Computed values

r²SCAN ΔSCF gives an Al atom (bonded to 5 O at 1.82 to 2.02 Å; 4.6 Å into the amorphous Al2O3 from the electrode's outer plane) in a stack of amorphous Al2O3 sandwiched between W(110) electrodes with 6.2 additional O atoms/nm² (remark: atoms' shifts narrowly missed their lab check; one small model of the interface; the stack has a lower, rebuilt form; the oxide's binding energies are probably too high) an Al 2p XPS peak position in binding energy (E_F = 0, calibrated to one measured peak) of 76.03 eV.
PBEsol ΔSCF on r²SCAN geometries predicts that an Al atom (bonded to 5 O at 1.80 to 1.91 Å; 3.9 Å into the amorphous Al2O3 from the electrode's outer plane) in a stack of a-Al2O3 with Ru(0001) top and bottom electrodes (remark: atoms' shifts narrowly missed their lab check; one small model of the interface; the stack has a lower, rebuilt form; the oxide's binding energies are probably too high) has an Al 2p XPS peak position in binding energy (E_F = 0, calibrated to one measured peak) of 74.44 eV.
PBEsol ΔSCF on HSE06 geometries predicts that the mean line of the regular Al atoms inside the amorphous Al2O3 in a stack of a-Al2O3 on a-InGa3Zn2O8 (remark: one small model of the interface) has an Al 2p BE vs. amorphous InGa3Zn2O8 VBM (calibrated to one measured line) of 72.80 eV.
PBEsol ΔSCF on r²SCAN geometries gives an Al atom (bonded to 7 Ti at 2.80 to 3.05 Å and 1 Hf at 3.36 Å; in the electrode's outer plane) in a stack of monoclinic HfO2(001) sandwiched between Ti3AlC(001) electrodes (remark: atoms' shifts narrowly missed their lab check; one small model of the interface; the stack's own moments are left out) an Al 2p XPS peak position in binding energy (E_F = 0, calibrated to one measured peak) of 72.58 eV.